Calculated properties

At the r²SCAN+rVV10 level, tetragonal Ba3Sn4F2 (I4/mmm, No. 139) shows a share of sunlight that a flat surface absorbs of 35 %, a plasmonic quality −ε1/ε2 at 633 nm of 1.20, a reflectance at 633 nm of 66 %, a transmittance of daylight through a film 10 nm thick of 62 % and a contrast of the reflectance between polarisations at 633 nm of 53 points.
According to r2SCAN meta-GGA, tetragonal Mg5Pd (P4/mmm, No. 123) has a share of sunlight that a flat surface absorbs of 17 %, a plasmonic quality −ε1/ε2 at 532 nm of 2.41, a reflectance at 532 nm of 85 % and a transmittance of daylight through a film 10 nm thick of 24 %.
At the r2SCAN meta-GGA level, tetragonal Ba2CaHg2 (I4/mmm, No. 139) shows a share of sunlight that a flat surface absorbs of 38 %, a plasmonic quality −ε1/ε2 at 555 nm of 0.70, a reflectance at 555 nm of 59 %, a transmittance of daylight through a film 10 nm thick of 40 %, a contrast of the reflectance between polarisations at 555 nm of 2 points and a ratio of the second-greatest to the greatest of the three principal plasma energies of 1.
At the r2SCAN meta-GGA level, tetragonal HfSiS (P4/nmm, No. 129) shows a share of sunlight that a flat surface absorbs of 54 %, a plasmonic quality −ε1/ε2 at 633 nm of 0.00, a reflectance at 633 nm of 43 %, a transmittance of daylight through a film 10 nm thick of 34 %, a contrast of the reflectance between polarisations at 633 nm of 5 points and a mean ε2 of the transitions between bands from 800 to 2500 nm of 11.7.
At the r²SCAN+rVV10 level, rhombohedral ScTi2B2O2 (R-3m, No. 166) shows a share of sunlight that a flat surface absorbs of 39 %, a plasmonic quality −ε1/ε2 at 633 nm of 0.36, a reflectance at 633 nm of 55 % and a contrast of the reflectance between polarisations at 633 nm of 9 points.
According to r²SCAN+rVV10, tetragonal SrInN (P4/nmm, No. 129) has a share of sunlight that a flat surface absorbs of 54 %, a plasmonic quality −ε1/ε2 at 1064 nm of 0.85, a reflectance at 1064 nm of 64 %, a transmittance of daylight through a film 10 nm thick of 57 %, a contrast of the reflectance between polarisations at 1064 nm of 45 points and a ratio of the second-greatest to the greatest of the three principal plasma energies of 1.
At the r²SCAN+rVV10 level, Zr2NbTc3 (P-3m1) shows a share of sunlight that a flat surface absorbs of 39 %, a plasmonic quality −ε1/ε2 at 633 nm of 0.00, a reflectance at 633 nm of 52 %, a transmittance of daylight through a film 10 nm thick of 15 %, a contrast of the reflectance between polarisations at 633 nm of 2 points and a mean ε2 of the transitions between bands from 800 to 2500 nm of 20.1.
At the r2SCAN meta-GGA level, hexagonal Mg2RuGe (P63/mmc, No. 194) shows a share of sunlight that a flat surface absorbs of 45 %, a plasmonic quality −ε1/ε2 at 633 nm of 0.29, a reflectance at 633 nm of 51 %, a transmittance of daylight through a film 10 nm thick of 44 %, a contrast of the reflectance between polarisations at 633 nm of 34 points and a ratio of the second-greatest to the greatest of the three principal plasma energies of 1.
According to r2SCAN meta-GGA, tetragonal CaCu2Al2 (I4/mmm, No. 139) has a share of sunlight that a flat surface absorbs of 27 %, a plasmonic quality −ε1/ε2 at 555 nm of 1.03, a reflectance at 555 nm of 69 %, a transmittance of daylight through a film 10 nm thick of 32 %, a contrast of the reflectance between polarisations at 555 nm of 10 points and a ratio of the second-greatest to the greatest of the three principal plasma energies of 1.
At the r2SCAN meta-GGA level, CaBi2 (Cmcm) shows a share of sunlight that a flat surface absorbs of 35 %, a transmittance of daylight through a film 200 nm thick of 0.0 % and a ratio of the second-greatest to the greatest of the three principal plasma energies of 0.96.
At the r2SCAN meta-GGA level, hexagonal Mg3NiPt2Sn3 (P-62m, No. 189) shows a share of sunlight that a flat surface absorbs of 35 %, a plasmonic quality −ε1/ε2 at 633 nm of 0.39, a reflectance at 633 nm of 60 %, a transmittance of daylight through a film 10 nm thick of 25 %, a contrast of the reflectance between polarisations at 633 nm of 20 points and a mean ε2 of the transitions between bands from 800 to 2500 nm of 41.0.
According to r2SCAN meta-GGA, rhombohedral Li3Ge (R-3m, No. 166) has a share of sunlight that a flat surface absorbs of 54 %, a plasmonic quality −ε1/ε2 at 555 nm of 0.00, a reflectance at 555 nm of 37 %, a transmittance of daylight through a film 10 nm thick of 39 %, a contrast of the reflectance between polarisations at 555 nm of 23 points and a ratio of the second-greatest to the greatest of the three principal plasma energies of 1.
At the r2SCAN meta-GGA level, tetragonal ThCoIn5 (P4/mmm, No. 123) shows a share of sunlight that a flat surface absorbs of 37 %, a plasmonic quality −ε1/ε2 at 250 nm of 0.26, a reflectance at 250 nm of 49 %, a transmittance of daylight through a film 10 nm thick of 16 %, a contrast of the reflectance between polarisations at 250 nm of 6 points and a ratio of the second-greatest to the greatest of the three principal plasma energies of 0.98.
According to r2SCAN meta-GGA, orthorhombic TaWTe4 (Pmn21, No. 31) has a share of sunlight that a flat surface absorbs of 59 %, a plasmonic quality −ε1/ε2 at 633 nm of 0.00, a reflectance at 633 nm of 38 % and a transmittance of daylight through a film 10 nm thick of 41 %.
According to r²SCAN+rVV10, tetragonal CaPd2P2 (I4/mmm, No. 139) has a share of sunlight that a flat surface absorbs of 51 %, a plasmonic quality −ε1/ε2 at 633 nm of 0.00 and a reflectance at 633 nm of 41 %.
According to r2SCAN meta-GGA, rhombohedral Ta5AlC4 (R-3m, No. 166) has a share of sunlight that a flat surface absorbs of 41 %, a plasmonic quality −ε1/ε2 at 633 nm of 0.09, a reflectance at 633 nm of 57 %, a transmittance of daylight through a film 10 nm thick of 25 % and a contrast of the reflectance between polarisations at 633 nm of 16 points.
According to r2SCAN meta-GGA, Zr2SeS2 (Cc) has a share of sunlight that a flat surface absorbs of 53 % and a transmittance of daylight through a film 200 nm thick of 0.0 %.
At the r²SCAN+rVV10 level, tetragonal LuCd2Sn (P4/mmm, No. 123) shows a share of sunlight that a flat surface absorbs of 33 %, a plasmonic quality −ε1/ε2 at 633 nm of 0.55, a reflectance at 633 nm of 70 %, a transmittance of daylight through a film 10 nm thick of 18 %, a contrast of the reflectance between polarisations at 633 nm of 7 points and a mean ε2 of the transitions between bands from 800 to 2500 nm of 31.1.
According to r2SCAN meta-GGA, cubic LiMg2Bi (Fm-3m, No. 225) has a share of sunlight that a flat surface absorbs of 29 %, a plasmonic quality −ε1/ε2 at 300 nm of 1.43, a reflectance at 300 nm of 71 %, a transmittance of daylight through a film 10 nm thick of 25 %, a contrast of the reflectance between polarisations at 300 nm of 0 points and a ratio of the second-greatest to the greatest of the three principal plasma energies of 1.
According to r2SCAN meta-GGA, hexagonal Sc2Al (P63/mmc, No. 194) has a share of sunlight that a flat surface absorbs of 47 %, a plasmonic quality −ε1/ε2 at 633 nm of 0.14, a reflectance at 633 nm of 50 % and a share of daylight that a film 10 nm thick passes of 34 %.
At the r2SCAN meta-GGA level, CrB-type NbB (Cmcm) shows a share of sunlight that a flat surface absorbs of 43 %, a plasmonic quality −ε1/ε2 at 633 nm of 0.02 and a reflectance at 633 nm of 56 %.
At the r²SCAN+rVV10 level, monoclinic Nb2Te3 (C2/m, No. 12) shows a share of sunlight that a flat surface absorbs of 55 % and a redness a* less yellowness b* of 0.00.
According to r2SCAN meta-GGA, orthorhombic AuGa4 (Ccce, No. 68) has a share of sunlight that a flat surface absorbs of 19 %, a plasmonic quality −ε1/ε2 at 633 nm of 0.65, a reflectance at 633 nm of 77 %, a transmittance of daylight through a film 10 nm thick of 10 %, a contrast of the reflectance between polarisations at 633 nm of 4 points and a mean ε2 of the transitions between bands from 800 to 2500 nm of 65.7.
At the r2SCAN meta-GGA level, rhombohedral Y2Os3Be (R-3m, No. 166) shows a share of sunlight that a flat surface absorbs of 36 %, a plasmonic quality −ε1/ε2 at 450 nm of 0.18, a reflectance at 450 nm of 54 % and a contrast of the reflectance between polarisations at 450 nm of 9 points.
According to r2SCAN meta-GGA, tetragonal AcBiTe (I4/mmm, No. 139) has a share of sunlight that a flat surface absorbs of 52 %, a plasmonic quality −ε1/ε2 at 633 nm of 0.00, a reflectance at 633 nm of 34 % and a transmittance of daylight through a film 10 nm thick of 71 %.
According to r2SCAN meta-GGA, hexagonal ScCuSi (P-62m, No. 189) has a share of sunlight that a flat surface absorbs of 49 %, a plasmonic quality −ε1/ε2 at 633 nm of 0.00, a reflectance at 633 nm of 49 %, a contrast of the reflectance between polarisations at 633 nm of 0 points and a ratio of the second-greatest to the greatest of the three principal plasma energies of 0.64.
At the r2SCAN meta-GGA level, tetragonal Pt2NiSi (I4/mcm, No. 140) shows a share of sunlight that a flat surface absorbs of 40 %, a plasmonic quality −ε1/ε2 at 633 nm of 0.00, a reflectance at 633 nm of 62 % and a transmittance of daylight through a film 10 nm thick of 15 %.
According to r2SCAN meta-GGA, orthorhombic CaPdIn4 (Cmcm, No. 63) has a share of sunlight that a flat surface absorbs of 29 %, a plasmonic quality −ε1/ε2 at 532 nm of 0.74, a reflectance at 532 nm of 67 %, a transmittance of daylight through a film 10 nm thick of 21 % and a contrast of the reflectance between polarisations at 532 nm of 7 points.
At the r2SCAN meta-GGA level, rhombohedral Sc3TaC2 (R-3m, No. 166) shows a share of sunlight that a flat surface absorbs of 50 %, a plasmonic quality −ε1/ε2 at 633 nm of 0.00, a reflectance at 633 nm of 48 %, a transmittance of daylight through a film 10 nm thick of 36 %, a contrast of the reflectance between polarisations at 633 nm of 9 points and a ratio of the second-greatest to the greatest of the three principal plasma energies of 1.
According to r²SCAN+rVV10, trigonal Ca2C6P (P-3m1, No. 164) has a share of sunlight that a flat surface absorbs of 61 %, a plasmonic quality −ε1/ε2 at 633 nm of 0.00 and a reflectance at 633 nm of 18 %.
At the r²SCAN+rVV10 level, tetragonal Na2InPb (P4/mmm, No. 123) shows a share of sunlight that a flat surface absorbs of 21 %, a plasmonic quality −ε1/ε2 at 633 nm of 4.34, a reflectance at 633 nm of 68 %, a transmittance of daylight through a film 10 nm thick of 56 % and a contrast of the reflectance between polarisations at 633 nm of 79 points.
At the r²SCAN+rVV10 level, trigonal Ba4Hg2Te3 (P-3m1, No. 164) shows a share of sunlight that a flat surface absorbs of 74 %, a plasmonic quality −ε1/ε2 at 1064 nm of 0.00, a reflectance at 1064 nm of 20 %, a transmittance of daylight through a film 10 nm thick of 60 % and a contrast of the reflectance between polarisations at 1064 nm of 7 points.